Computed values

Q: What does HSE06 give for Nb on Zr's site next to interstitial O in monoclinic ZrO2 (space group P21/c)?
A: The transition level above valence band (-1/-2) is 4.20 eV and the transition level below conduction band (-1/-2) is 1.00 eV.

Task: estimate the r2SCAN result for a (1 1 0) slab of Sb1 Ta3 (space group Pm3̄n) (terminated by half a layer of Sb, with Ta beneath).
Answer: work function 4.3 eV

Q: What does r²SCAN with HSE06 band edges give for lanthanum substituting for calcium in clinopyroxene CaZnGe₂O₆ (in the growth environment that most promotes this defect)?
A: The formation energy with Fermi level in mid gap is -0.42 eV.

Task: estimate the HSE06 result for Ta on Zr's site in HfZrO4 (space group Cmmm).
Answer: transition level above valence band (+1/0) 4.42 eV and transition level below conduction band (+1/0) 0.89 eV

Task: estimate the r²SCAN+rVV10 with HSE06 band edges result for magnesium substituting for copper in kesterite AgCuZnSnSe₄.
Answer: transition level above valence band (+1/0) 0.78 eV and transition level below conduction band (+1/0) 0.01 eV

Task: estimate the r²SCAN+U result for a disordered solid solution of Ni₀.₇₅Zn₀.₂₅TiO₃ (space group R3̄).
Answer: mean sizes of spin moments in atomic spheres (Ni) 1.69 μB

Task: estimate the r²SCAN+rVV10 with HSE06 band edges result for cerium substituting for cadmium in Cd1 S1 Te4 Zn4 (space group Imm2) (remark: further charges may be stable).
Answer: unpaired electrons (charge +1) 1 and unpaired electrons (charge 0) 2

Q: What does r²SCAN+rVV10 give for a (2 0 1̄) slab of C₁₀H₁₀Cl₄MnN₂ (space group C2/c) (H-terminated, with CH beneath)?
A: The moment within spheres of topmost atoms (Mn) is 4.36 μB.

Task: estimate the r2SCAN result for magnesium substituting for gallium paired with phosphorus substituting for nitrogen in wurtzite gallium nitride (remark: Mg_Ga–P_N can rearrange into a lower defect).
Answer: metastable transition level above valence band (+2/+1) -0.47 eV and metastable transition level above valence band (+1/0) -0.05 eV

Q: What does HSE06 give for a boron vacancy in cristobalite-type boron phosphate?
A: The transition level above valence band (-2/-3) is 4.64 eV and the transition level below conduction band (-2/-3) is 4.88 eV.

Task: estimate the r2SCAN result for a neutral platinum vacancy in Ca2 Pd2 Pt7 Sr1 (space group R3̄m) (Pt-rich environment, lattice site 18h, frac. coords 0.17 0.83 0.25).
Answer: change of net moment 0.0 μB

Task: estimate the PBE0 result for a gallium–oxygen divacancy in beta-gallium oxide (space group C2/m) (remark: v_Ga–v_O can rearrange into a lower defect; the host may rearrange around v_Ga(-2); v_Ga can rearrange into a lower defect).
Answer: binding energy (positive if they attract) (v_Ga(-2) + v_O(+2) → v_Ga–v_O(0)) 3.26 eV